DFT results

MgCd2SSe2 (Imm2), -3.6% biaxial strain in the (001) plane, other dimensions held by HSE03 => calculated VBM–CBM gap 2.1 eV
Ga3Al2N5 (I-4m2), +1.5% uniaxial strain along [001] by PBE => average transverse strain -0.502 %